DFT results

[r2SCAN+D3(BJ)] ZrPtSe3Te in P3m1, #156: heat of formation = -0.99 eV per atom
[BEEF-vdW] Fe2IrZn in P4/mmm, #123: total magnetic moment per atom = 1.52 μB per atom
[N12] LaIrGe3 in I4mm (remark: without LO-TO splitting): highest-frequency Γ mode without LO–TO splitting = 265 1/cm
[r2SCAN+D3(BJ)] SbGaSSe2 in R3m, #160: heat of formation = -0.48 eV per atom
[PET-OMAD-S (machine-learned potential)] Mo2RhCu in Pmmm: bulk modulus B = 238 GPa
[M05-2X] LiCdInSe3 in Cm, #8, +2.4% biaxial strain in the (001) plane, other dimensions held: theoretical bandgap energy = 4.20 eV
[HSE] CoSnSb in F-43m, #216: theoretical bandgap energy = 0.00 eV
[rVV10] ZrS2 in P63mc, #186 (remark: doubtful): isotropic average of the lattice thermal conductivity tensor at 300 K = 8.286 W m⁻¹ K⁻¹, c-axis lattice thermal conductivity at 300 K = 2.463 W m⁻¹ K⁻¹, orientation-averaged phonon thermal conductivity at 300 K for isotopically pure material = 8.406 W m⁻¹ K⁻¹; vs measured: ZrS2 (P-3m1): thermal conductivity = 2.22 W/(m K)
[r²SCAN] CoNiTe2O2 in P4mm, #99, +1.2% biaxial strain in the (001) plane (remark: doubtful): atomic volume = 17.8 Å3/atom
[GGA-PBEsol] TaW2N3 in P4/mmm, #123: DOS within ~0.2 eV of EF = 0.234 states/eV per atom, GH = 215.3 GPa, VRH-averaged elastic modulus E = 535.6 GPa, elastic stiffness coefficient c11 = 768.0 GPa, elastic stiffness coefficient c12 = 118.6 GPa, elastic stiffness coefficient c13 = 147.9 GPa
[HSE] AgZnAlTe3 in Cm: mass per unit volume = 5.332 g cm⁻³, average nearest-neighbour interatomic distance = 2.644 Å, unit-cell edge length a = 14.61 Å, unit-cell edge length b = 4.358 Å, c = 6.329 Å, β angle of the conventional unit cell = 115.7 deg
[PET-MAD-S 1.6 (machine-learned potential)] PdZr2 in I4/mcm, #140: GH = 24.30 GPa, VRH-averaged elastic modulus E = 68.11 GPa, elastic stiffness coefficient c11 = 145.7 GPa, elastic stiffness coefficient c12 = 109.4 GPa, elastic stiffness coefficient c13 = 83.32 GPa, elastic stiffness coefficient c33 = 195.1 GPa
[LDA] MgY3C in Pm-3m, #221, +1% uniaxial strain along [110]: DOS within ~0.2 eV of EF = 1.405 states/eV per atom
[SOGGA] ordered AlP0.4As0.6 in C2, #5: heat of formation = -0.40 eV per atom
[HSE] KNaTeBr4Cl2 in C2, #5: unit-cell edge length a = 7.227 Å, unit-cell edge length b = 12.67 Å, c = 7.072 Å, mass per unit volume = 2.977 g cm⁻³, average nearest-neighbour interatomic distance = 2.723 Å, β angle of the conventional unit cell = 91.50 deg
[GGA-PBEsol] BaRhCoAs2 in I-4m2, #119: heat of formation = -0.73 eV per atom